the gas-phase dissociative ionization e⁻ + SiH3Ph → SiH2Ph⁺ + H + 2 e⁻ was studied in B2GP-PLYP-D3(BJ)//ωB97X-D3(BJ) (remark: not checked against measurements), where its thermochemical threshold at 0 K equals 10.43 eV.

The band of the bend of OH bonded to two Hf (the lower in wavenumber of 2 such; one mode per cell) at the reacting site before the step O-H* + SiMe3Cl → O-SiMe3* + HCl on hydroxylated monoclinic HfO₂(1̄11) with terminal and bridging OH densities of 2.3 and 2.3 nm⁻² respectively (cell area 1.3 nm²) was studied in r2SCAN+rVV10 (remark: not checked against measurements), where its IR intensity per cell with the field normal to the surface equals 35 km/mol.

Within r2SCAN+rVV10, the reaction O-H* + Ru(dmpd)2 → O-Ru(dmpd)* + Hdmpd (Ru(dmpd)2 = bis(2,4-dimethylpentadienyl)ruthenium) at a full inhibitor layer of (dimethylamino)trimethylsilane (bound by SiMe3(NMe2) + H* → SiC3H9* + C2H7N; 2.8 per nm²), less one molecule per cell, on a-SiO₂ (4.1 OH/nm²) (1.45 nm² supercell) (remark: one patch of a glass that a learned potential made; the slab has a lower form) is found to have a d(H–C) of the reacting pair at the TS of 1.11 Å, a d(Ru–O) of the reacting pair at the TS of 3.05 Å, a d(O–H) of the reacting pair at the TS of 1.95 Å, a d(Ru–C)_TS, shortest of 5 reacting pairs of 2.18 Å and a r_TS(Ru–C), longest of 5 reacting contacts of 2.84 Å.

Within HSE06 (partly with r2SCAN force constants) + T-matrix and Boltzmann transport, thallium at a substitutional site in Si-I (defect charge -1, carrier-phonon scattering not included) (remark: the same calculation in r2SCAN missed its lab check on dopants that give free carriers) is found to have a threshold defect concentration (10% decrease in lattice thermal conductivity κ_lat, 300 K) of 1.2e+18 cm⁻³ and a threshold defect concentration (50% decrease in lattice thermal conductivity κ_lat, 300 K) of 4.2e+19 cm⁻³.

An O atom (bonded to 2 In and 2 Zn; 3.07 Å from the defect) at an O vacancy holding one H (charge -1; as H on metal; the missing O was bonded to 2 In and 2 Zn; nearest metals Zn at 1.9 Å, Zn at 2.0 Å, In at 2.2 Å, In at 2.4 Å and Zn at 3.3 Å) in amorphous In-Zn oxide (In:Zn = 1:2) was studied in HSE06 on r2SCAN geometries (remark: such values missed their lab check; a learned potential made the glass; it may ionize in a larger cell; metals trap two of the electrons, and in HSE06 such forms are almost never as stable as charge +1), where its ¹⁷O quadrupole coupling constant (C_Q) equals 2.02 MHz.

Within ωB97M-V without VV10//ωB97X-D3(BJ), gaseous CrO2F2 (name: difluorodioxochromium) is found to have a permanent dipole moment of 0.19 D.

the gas-phase abstraction reaction of TaBr₅ with SiCl₃ to give TaBr₄ and SiBrCl₃ was studied in r2SCAN-D4//ωB97X-D3(BJ) (remark: the same calculation in ωB97M-V missed its lab check on transition metals' reaction enthalpies; strong spin-orbit coupling is left out), where its enthalpy of reaction at 298 K equals -88.8 kJ mol⁻¹.

Ta_Zr defect in a free-standing 1T-ZrS₂ monolayer was studied in HSE06 (remark: a charge is only barely stable; such values missed their lab check), where its acceptor ionization energy (0/-) equals 2.02 eV, its E_CBM - E(0/-) equals 0.03 eV, its CTL (0/-1) w.r.t. vacuum equals -5.08 eV, its E(-/2-) - E_VBM equals 2.42 eV, its E_CBM - E(-/2-) equals -0.36 eV and its CTL (-1/-2) w.r.t. vacuum equals -4.69 eV.

An In atom (bonded to 6 O at 2.06 to 2.36 Å) in amorphous InGaZnO4 of low density (4.75 g/cm³) (defect-free, quenched sample 3) was studied in HSE06 on r2SCAN geometries (remark: such values missed their lab check, which had only other elements; a learned potential made the glass), where its C_Q(¹¹⁵In) equals -213 MHz.

oxygen vacancy near the interface of (0001)-oriented GaN with Al₂O₃ (0.8 Å into the amorphous Al2O3 from interface 1, the Ga face, (0001), of GaN against Al2O3, total charge +1, reaction: H in the O vacancy → the vacancy + H on a nearby anion) was studied in HSE06 (remark: one path at one site in one model; the products have a lower arrangement; not checked against measurements), where its reverse barrier equals 0.74 eV and its energy of reaction (final minus initial state) equals 1.67 eV.

Within r2SCAN, Cl on O's site next to interstitial O in α-Al2O3 [R-3c] (charge -1, atom: Al with 5 O at 1.79 to 2.04 Å and 1 Cl at 2.16 Å, 2.2 Å from the defect) is found to have a ground-state Bader charge of Al of 2.49 e and a Δq_Bader(Al) relative to the pristine bulk of -0.02 e.

Within transition-state theory on r2SCAN+rVV10, one CH4 molecule in amorphous SiBCN network in which 8% of the atoms are hydrogen (simulation cell Si₂₈B₂₄N₅₄C₈H₁₀) (remark: not checked against measurements; the glass is a bond-switching model; may hold only below about 10^5 Pa; for the intact gas, which may also react with the glass; uncertain by an order of magnitude or more; a real film may be far more permeable) is found to have a median log10 gas permeability over 5 cells (mol·m⁻¹·s⁻¹·Pa⁻¹, dilute limit, 25 °C) of -50.8.

Experimentally, Si3N4 (P63/m) has a thermal conductivity of 29 W/(m K) (ceramic, hot-pressed sintered body). Within HSE06 (partly with r2SCAN force constants) + Boltzmann transport (3- and 4-phonon and isotope scattering), β-Si₃N₄ (isotropic average) (remark: the same calculation in r2SCAN missed its lab check; this method makes the pure crystal's conductivity far too high) is found to have a lattice thermal conductivity (LTC) at T = 200 K of 385 W/m·K, a lattice thermal conductivity (LTC) at T = 300 K of 204 W/m·K, a lattice thermal conductivity (LTC) at T = 400 K of 135 W/m·K and a lattice thermal conductivity (LTC) at T = 600 K of 80.1 W/m·K.

An iridium substitutional on molybdenum in tetragonal MoSi₂ [#139] was studied in RPBE + defect scattering theory (remark: not checked against measurements; only the initial slope, as a whole at.% may add far less; may not be converged with the cell's size), where its isotropic average of the dilute-limit defect resistivity per at.% equals 143 μΩ cm per at.%.

Within rev-vdW-DF2//r2SCAN+rVV10, the reaction SiMe3(NHSiMe3) → Si2C5H16N* + CH3* (SiMe3(NHSiMe3) = hexamethyldisilazane) on bare Ru(0001) (1.01 nm² cell) (remark: not checked against measurements) is found to have a reaction energy to the adsorbed products relative to the separated reactants (annealed surface) of -2.14 eV.

Within HSE06 ΔSCF on r2SCAN geometries, oxygen in an interstitial position neighboring oxygen in an interstitial position in diamond-cubic Ge [#227] (at the measured lattice, charge 0, atom: O with 2 Ge at 1.79 to 1.82 Å, part of the defect) (remark: such values missed their lab check; one k-point can split like atoms by about 0.3 eV) is found to have an O 1s binding energy minus that of interstitial oxygen in charge state 0 of 0.00 eV.

Within PBEsol, Nd-substituted polar orthorhombic ZrO₂ with Nd on 6.25% of cation sites and 1.56% of the O sites vacant to compensate it ((111) thin film under 0% epitaxial strain, equal biaxial, one Zr₃₀Nd₂O₆₃ SQS supercell, single-domain, Cartesian 1 along the longest lattice vector of the polar cell, 3 along +P with fluorite as the zero of polarization) (remark: not checked against measurements) is found to have a substrate-clamped piezoelectric constant d33,f in the out-of-plane direction of -2.58 pm/V.

One impact of a neutral 4 eV Xe atom on adsorbate-free Pt(111) (polar angle of incidence 45°, impact parameters of 1.84 Å and 1.91 Å with respect to two first-layer Pt atoms, surface temperature 0 K, depth counted downward from the top host atom) was studied in r2SCAN molecular dynamics (remark: one trajectory, not a mean), where its potential energy change ΔV at 142.7 fs along the trajectory equals 1.42 eV, its potential energy change ΔV at 172.7 fs along the trajectory equals 1.16 eV, its potential energy change ΔV at 244.7 fs along the trajectory equals 0.92 eV, its potential energy change ΔV at 316.7 fs along the trajectory equals 0.75 eV, its potential energy change ΔV at 388.7 fs along the trajectory equals 0.39 eV and its potential energy change ΔV at 460.7 fs along the trajectory equals 0.65 eV.

Within r2SCAN+rVV10, Y-substituted polar orthorhombic ZrO₂ with Y on 6.25% of cation sites and 1.56% of the O sites vacant to compensate it ((001) film, biaxial strain ε = -1%, one quasi-random cation arrangement in a Zr₃₀Y₂O₆₃ cell) is found to have an effective coordination number around Y of 6.4, an average bond length of Y of 2.252 Å, an effective coordination number around Zr of 6.7, an average bond length of Zr of 2.137 Å, an effective coordination number around O of 3.4 and an average bond length of O of 2.140 Å.

Within HSE06 on r2SCAN+rVV10 geometries, a 180° wall with an (010) wall plane in the polar o-phase (Pca2_1) of ZrO₂ (with the tetragonal pattern reversed and the polar layers in register, which is locally Pbca, strained across the polar axis by +3% along a and 0% along b) (remark: not checked against measurements) is found to have a computed bandgap (of a single domain, on the supercell's k-mesh) of 5.49 eV, a computed bandgap (with the walls, on the supercell's k-mesh) of 5.39 eV, a valence band maximum relative to that of a single domain of 0.00 eV and an E_c − E_c(single domain) of -0.10 eV.

A self-supporting film (orientation (100), thickness 0.69 nm) of cubic ZrN [#225] (3-layer slab) was studied in PBEsol on rescaled r2SCAN geometries (remark: this method missed its lab check on elements' work functions), where its Φ equals 2.32 eV.

Within r2SCAN, S_Si at the coherent C54-TiSi₂(001)/O-terminated SiO₂(0001) (α-quartz) interface (substituting for Si 0.9 Å from the interface plane, one solute atom per 0.59 nm², matched at 1:1 surface cells, rotated by 0.1°, SiO2 strained by -2.9% and -3.4%, with a the shortest axis and c the longest) (remark: not checked against measurements; an idealized interface, with no sites tried inside the SiO2; the solute relaxes over 1 Å off that site) is found to have an E_seg vs. substitutional solute in bulk TiSi₂ (E_seg < 0: segregation favored) of -0.68 eV.

Within binary-encounter-Bethe (BEB) theory on Hartree-Fock orbitals with an ωB97M-V threshold, gaseous CClI3 (name: chlorotriiodomethane) (remark: not checked against measurements) is found to have a σ_ion (total, electron impact, 10 eV) of 0.192 Å², a σ_ion (total, electron impact, 12 eV) of 1.86 Å², a σ_ion (total, electron impact, 15 eV) of 5.27 Å², a σ_ion (total, electron impact, 20 eV) of 10.2 Å², a σ_ion (total, electron impact, 30 eV) of 16.0 Å² and a σ_ion (total, electron impact, 50 eV) of 19.6 Å².

Within r2SCAN+rVV10//rev-vdW-DF2, CH₃C(CH₃)NCCH₃ on the Al-terminated (001) surface of θ-phase CuAl₂ (remark: the same calculation in rev-vdW-DF2 missed its lab check) is found to have a ΔE_f (vs. CH₄(g), NH₃(g), H₂(g)) of 4.25 eV.

Within r2SCAN, wurtzite GaN with Sc on 50% of the cation sites ((0001) film at +2% biaxial strain, one quasi-random Ga24Sc24N48 cell) (remark: not checked against measurements) is found to have a longitudinal wave velocity along the c axis at constant electric displacement of 6.57 km/s.

Within PBE0-D3(BJ)//ωB97X-D3(BJ), an intermediate of the gas-phase reaction Hf(CH3O)(MeCp)2(CH3) + Si(NH2)4 → Hf(MeCp)2(CH3)(NH2) + Si(NH2)3(OCH3) (singlet, with both the old and the new bonds; second reactant: a molecular model of an amino group; surface modeled: silicon nitride) (remark: not checked against measurements) is found to have a 298 K enthalpy referenced to the isolated reactants of -10.0 kJ mol⁻¹.

Within r2SCAN, an O atom (bonded to 1 In, 1 Ga and 1 Zn; 2.43 Å from the defect) at an O vacancy (charge 0; the missing O was bonded to 1 In and 2 Ga; nearest metals Ga at 1.6 Å, Ga at 1.6 Å, In at 2.7 Å, Ga at 3.2 Å and Zn at 3.3 Å) in amorphous In-Ga-Zn-O (In:Ga:Zn = 2:1:2) (remark: not checked against measurements; a learned potential made the glass; with the core hole its sign may differ) is found to have an initial-state chemical shift of the O 1s binding energy from its mean in the defect-free film of 0.00 eV and a change in the atom's initial-state O 1s binding energy on introducing the defect of 0.10 eV.

Hf-O bond breaking by HF(aq) plus H₃O⁺(aq) in HfO₂ modeled as a Hf(OH)₃-OHf(OH)₃ cluster (3 additional explicit water molecules, 1 M preassociated etchant, incoming ligand binds to the metal first) was studied in r2SCAN-D4/SMD//B3LYP-D4 (remark: this method missed its lab check; the change with temperature is unreliable; the metal has fewer neighbors than in many solids, so may react far more easily than its film; the metal may hold too few waters; ωB97M-V's barriers on metals are below measured ones; forms with a further bridge, which can be much lower, were left out), where its per-bond log10 TST rate (rate in s⁻¹) for 1 M preassociated etchant at T = 80 °C equals 3.8.

The reaction [C4H9O3P]H* + HfCl4 → [C4H9O3P]HfCl3* + HCl at a full inhibitor layer of butylphosphonic acid (bound by BuPO3H2 + OH* → PC4H10O3* + H2O; 4.7 per nm²) on a-Ta₂O₅ (4.7 OH/nm²) (1.27 nm² supercell) was studied in optB88-vdW//r2SCAN+rVV10 (remark: not checked against measurements; one patch of a glass that a learned potential made; the slab has a lower form), where its ΔE_TS (vs. separated reactants) equals 0.36 eV, its activation barrier from the adsorbed state equals 1.02 eV and its ΔE_rxn (separated reactants → separated products) equals -0.14 eV.

Within HSE06 on r2SCAN geometries, an O atom (neighbours Ga at 1.88 Å (which has 4 O), Ga at 1.92 Å (5 O), Ga at 1.93 Å (4 O), Zn at 2.30 Å (5 O); 2.41 Å from the defect) at interstitial H (charge -1; as H on metal; nearest metals Ga at 1.7 Å, Zn at 1.7 Å, Ga at 2.5 Å, Zn at 2.7 Å and Ga at 3.0 Å) in amorphous In-Ga-Zn-O (In:Ga:Zn = 1:2:1) (remark: such values missed their lab check; a learned potential made the glass; usually not the lowest form at this charge; includes a lasting rearrangement of the glass) is found to have a ¹⁷O quadrupole coupling constant (C_Q) of 4.26 MHz and an electric-field-gradient (EFG) asymmetry η of 0.32.

Within PBEsol, Zn-substituted wurtzite Al₀.₇₅Sc₀.₂₅N, 18.8% on cation sites, with 6.25% of N sites vacant to compensate (fully relaxed, single Al₂₇Sc₁₂Zn₉N₄₅ SQS, single domain) (remark: the same calculation in r2SCAN+rVV10 missed its lab check) is found to have a piezoelectric charge constant d33 of 24.5 pm/V, a piezoelectric charge constant d31 of -8.5 pm/V, a piezoelectric charge constant d15 of -2.9 pm/V and a d33,f of a substrate-clamped film along the c axis of 13.59 pm/V.

Within r2SCAN, substitutional Ti on the Si site at the C core of the basal 30° Shockley partial dislocation in hexagonal SiC [#186] (4H polytype, Burgers vector 1/3⟨1-100⟩, line along ⟨11-20⟩, glide plane (0001), core structure: glide set, with its core atoms paired along the line, one defect per 12.3 Å of line) is found to have a d_NN(Ti), bulk, q = 0 of 2 Å, a Löwdin atomic charge on Ti in the bulk (q = 0) of 1.18 e and a defect-induced volume change upon relaxation in the bulk, charge 0 of 5.3 Å^3.